## Ba₅CrN₅ (110) surface in C2/m, #12, top layer N, then Ba and Ba
r2SCAN+rVV10 results
change in distance of the outermost N atoms from the slab midplane on relaxation: -0.33 Å